PBEsol gives N diffusion along the Σ11 (332)[1-10] symmetric tilt grain boundary in bcc Mo (remark: the same calculation in r2SCAN missed its lab check) a migration barrier of the interstitial N (along [1-10]) of 2.16 eV and a migration barrier of the interstitial N (along [11-3]) of 1.49 eV. r2SCAN gives N diffusion along the Σ9 (221)[1-10] STGB in fcc Rh (remark: this method missed its lab check) a migration barrier of the interstitial N (along [1-10]) of 0.67 eV and a migration barrier of the interstitial N (along [11-4]) of 1.54 eV. PBEsol gives N diffusion along the Σ17 (410)[001] symmetric tilt grain boundary in fcc Cu (remark: the same calculation in r2SCAN missed its lab check) a migration barrier of the interstitial N (along [001]) of 0.59 eV and a migration barrier of the interstitial N (along [1-40]) of 1.47 eV. RPBE predicts that N diffusion along the coincidence interface of Rh(111) with N-terminated WC-type TaN(0001) (domain-matched at 16:13 surface unit cells, 13.9° twist, TaN carrying strains of 1.5% and 1.5%) (remark: the same calculation in r2SCAN missed its lab check; an idealized interface) has a migration barrier of the interstitial N (along [-101]) of 1.04 eV and a migration barrier of the interstitial N (along [1-21]) of 1.04 eV. r2SCAN gives N diffusion along the coincidence interface of Mo(110) with N-terminated wurtzite AlN(000-1) (domain-matched at 6:5 surface unit cells, 19.5° twist, AlN carrying strains of 1.4% and -0.6%) (remark: this method missed its lab check; an idealized interface) a migration barrier of the interstitial N (along [-111]) of 1.92 eV and a migration barrier of the interstitial N (along [1-12]) of 1.94 eV.